We ran LAK on r2SCAN geometries on an O atom (bonded to 1 In and 3 Zn; 3.54 Å from the defect) at interstitial H (charge -1; as a hydroxyl; nearest metals Zn at 2.3 Å, In at 2.4 Å, Zn at 2.4 Å, Zn at 2.5 Å and Zn at 2.8 Å) in amorphous InGaZnO4 (remark: such values missed their lab check; a learned potential made the glass; it may ionize in a larger cell; metals trap two of the electrons, and in HSE06 such forms are almost never as stable as charge +1; includes a lasting rearrangement of the glass) and found that its nuclear quadrupole coupling constant C_Q of ¹⁷O is -2.58 MHz.